Computed values

SiO2 on Si(001) (model 2), Si atom (bonded to 2 O at 1.62 to 1.64 Å and 2 Si at 2.31 to 2.42 Å; 0.1 Å into the amorphous SiO2 from the interface) in a stack; HSE06 hybrid DFT (remark: one small model of the interface); ground-state intrinsic atomic orbital charge q_IAO of Si: 1.05 e